DFT results

Ag on the Ni site at the Σ3 (111)[1-10] symmetric tilt grain boundary of CsCl-type NiAl, GB solute coverage = 1.76 atoms nm⁻²
functional: r2SCAN + Landauer transport
remark: this method missed its lab check on pure metals' clean boundaries; may not be converged
specific resistance added to the clean boundary's: 0.060 fΩ m²
specific resistance: 0.760 fΩ m²
mean electron reflection probability: 45.1 %
Landauer conductance per area: 0.5934 ×10¹⁵ S/m²

bixbyite diindium trioxide [Ia-3, No. 206], N<sub>O</sub> defect, total magnetic moment 2 μB for q = +3 and 1 μB for q = +2
functional: hybrid DFT (HSE06)
transition level above valence band (+3/+2): 1.27 eV
transition level below conduction band (+3/+2): 1.34 eV

Mg substituting for Ir at the Σ3 (112)[1-10] symmetric tilt grain boundary in CsCl-type IrAl, substituting on the most compressed Ir site, one solute atom per 0.88 nm²
functional: DFT (r2SCAN)
remark: not checked against measurements
segregation energy from a substitutional site in bulk IrAl (negative if bound): -0.19 eV

Os2Al3 [I4/mmm], free-standing 1.88 nm thick (101) film, 31 atomic layers, both faces Al-terminated and cut 0.59 Å above the next Al layer, 300 K, current along [1-1-1]
functional: PBEsol on rescaled r2SCAN geometries
remark: not checked against measurements; functionals differ widely on its moments
ballistic conductance per width: 6.37 G₀/nm
ballistic conductance per cross-sectional area: 0.263 ×10¹⁵ S/m²
ratio to the bulk's ballistic conductance per area: 0.847
ratio to the bulk's conductivity (at the same constant relaxation time): 0.560

siloxane-terminated α-quartz SiO<sub>2</sub>(0001), band of the Si-O stretch of O bonded to Hf and Si (one mode per cell) at the reacting site after the step HfCl4 → HfCl3* + Cl*, 1.4 nm² supercell
functional: r2SCAN+rVV10
remark: the product may have lower forms
mean length of the stretching bonds: 1.607 Å
Cartesian force constant between the bond's two atoms (along the bond): 26.2 eV/Å²
share of the named motion in the band: 59 %

amorphous gallium-zinc oxide (1:5 Ga:Zn), Zn atom (bonded to 4 O at 1.91 to 1.99 Å), defect-free, melt-quenched sample 7
functional: LAK on r2SCAN geometries
remark: such values missed their lab check; a learned potential made the glass
quadrupole coupling C_Q of ⁶⁷Zn: 15.8 MHz

formation of 2 NH<sub>2</sub>* from N<sub>2</sub>H<sub>4</sub>* on Ru(0001) at a precoverage of 5.9 CH<sub>3</sub> nm⁻², 1.02 nm² surface supercell
functional: RPBE//rev-vdW-DF2
activation barrier from the adsorbed reactant: 0.32 eV
reverse activation barrier from the separately adsorbed products: 2.07 eV
energy of the transition state less that on the clean surface, both relative to the gas: 0.52 eV

Si<sub>3</sub>H<sub>8</sub>* → SiH<sub>3</sub>SiH<sub>2</sub>SiH<sub>2</sub>* + H* on the Si-terminated NbSi<sub>2</sub>(10-12) surface with 3.9 N(CH<sub>3</sub>)<sub>2</sub>/nm² preadsorbed, 1.53 nm² surface supercell
functional: rev-vdW-DF2
remark: not checked against measurements; an adsorbed state may be short-lived; it may split as it lands; the layer rearranges into a higher form than its reference, and a lower one may exist; an adsorbate has partly split
reaction energy (each species adsorbed separately): -0.65 eV